DFT results

HfScAs (Pmm2) by TPSS (remark: doubtful) -> energy relative to the composition-weighted average of Sc₂As and Hf₂As in their P4/nmm forms 42.05 meV per atom
Hf3ScAs2 (P-4m2) by SevenNet-0 (machine-learned potential) -> energy relative to the composition-weighted average of Sc₂As and Hf₂As in their P4/nmm forms 19.13 meV per atom